DFT results

413 MAX phase AlTi₄N₃ (10-12) surface by r²SCAN => surface energy 2.2 J/m²
rhombohedral ordered Mg₀.₅Zn₀.₅Te₀.₅Se₀.₅ [R3m] by r²SCAN => bulk modulus 49 GPa
cubic Ti₂Rh₆B (1 1 1) surface [Fm-3m] by r²SCAN => adsorption energy of CO by r2SCAN -2.43 eV
monoclinic Na₂Ca₃Si₃O₁₀ [C2/c] by r²SCAN => depth of the self-trapped hole's level 2.40 eV, hole self-trapping energy 1.065 eV
monoclinic Y₂Fe₂Ga₂C [C2/m] by r²SCAN => largest atomic moment 2.23 μB, magnetisation 0.00 T, size of the spin polarisation at Fermi level 0.00 %, lead of parallel spins over the best other order -126 meV per magnetic atom
Ga3O3N [Imm2] by HSE => calculated least direct gap 2.42 eV, calculated band gap with spin-orbit coupling 2.42 eV
monoclinic Sc₃CuGe₃ [C2/m] by r2SCAN+rVV10 => bulk modulus 105 GPa
monoclinic OsPS [P2₁/c] by r2SCAN+rVV10 => density 9.29 g/cm³, energy above competing phases 71 meV/atom, cohesive energy 5.65 eV/atom [observed: density 9.24 g/cm³ (arsenopyrite type, 298 K, X-ray density)]
tetragonal ZrPd₂Cu (1 1 1) surface [I4/mmm] by r²SCAN => surface energy 2.0 J/m²
tetragonal tungstic oxide [P4/nmm] by evGW0 => calculated band gap 1.9 eV [observed: WO3 (P21/c): band gap 2.7 eV (indirect)]
monoclinic Rb₂NaZn₂H₅C₄O₁₄ [P2₁/c] by r²SCAN => bulk modulus 43 GPa
tetragonal Ba₄ZrO₆ [I4/mmm] by r²SCAN => net magnetic moment 0.0 μB per atom
cubic V₆SnAs [Pm-3] by r²SCAN => formation energy -0.3 eV per atom
cubic PbSi₇ [P-43m] by r2SCAN+rVV10 => density 3.81 g/cm³, energy above competing phases 174 meV/atom, cohesive energy 4.43 eV/atom, states at Fermi level 0.02 per eV per atom
Ti2WB2 [P4/mbm], (101) surface by r²SCAN => surface energy 3.3 J/m²
orthorhombic ZnAlON (0 1 0) surface [Pca2₁] by HSE06, as a correction to r2SCAN+rVV10 => ionisation energy by HSE06 6.40 eV, electron affinity by HSE06 at the most stable face 2.70 eV